r2SCAN+rVV10//rev-vdW-DF2 gives the reaction Ni(iPr-amd)2* → Ni(iPr-amd)* + iPr-amd* on Al/Ni-terminated NiAl(110) precovered with 7.3 CH3 per nm² (1.64 nm² cell, iPr-amd: N,N'-diisopropylacetamidinate) (remark: the same calculation in rev-vdW-DF2 missed its lab check on clean surfaces' barriers; the barrier may be too high, as the path starts above the reactants' lowest state; the clean surface was searched harder than the layer; only an estimate, as no saddle converged; it binds differently on the clean surface) a coverage-induced shift of the transition-state energy from its clean-surface value, both relative to the gas phase of 3.46 eV.

r2SCAN with half a core hole predicts that an O atom (neighbours Zn at 1.90 Å (which has 4 O), In at 2.05 Å (5 O), In at 2.13 Å (5 O), Zn at 2.46 Å (5 O)) in a-InZnO (In:Zn = 2:1) (pristine, quenched model 8, 1 eV broadening, energies calibrated against the measured ZnO peak) (remark: such values missed their lab check; a learned potential made the glass) has an onset energy of the oxygen K-edge NEXAFS spectrum at the 0.25 Mb level of 531.31 eV, an E_centroid (O K-edge XAS, 528–548 eV) of 538.57 eV, a X-ray absorption peak energy Ep (O K edge, 1st of 2 peaks) of 534.5 eV and an absorption peak position E_peak at the O K edge (peak 2 of 2) of 536.1 eV.